{"formula": "amorphous mixed oxide of indium, gallium and zinc in the atomic proportions 1:3:6", "case": "H atom (neighbours Ga at 1.59 Å (which has 3 O), Ga at 2.09 Å (3 O); nearest O at 2.56 and 2.56 Å) at an O vacancy holding one H (charge 0; as H on metal; the missing O was bonded to 2 Ga and 2 Zn; nearest metals Ga at 1.8 Å, Ga at 2.1 Å, Zn at 2.5 Å, Zn at 2.9 Å and Zn at 2.9 Å)", "xc": "HSE06 on r2SCAN geometries", "remark": "not checked against measurements; a learned potential made the glass; this form is never the stable one in HSE06", "¹H isotropic hyperfine coupling constant [MHz]": 23.5, "principal hyperfine parameter A_ii of ¹H (smallest in magnitude) [MHz]": 18.1, "intermediate-magnitude principal value of the ¹H hyperfine tensor [MHz]": 19.0, "¹H A-tensor principal value (largest by absolute value) [MHz]": 33.3}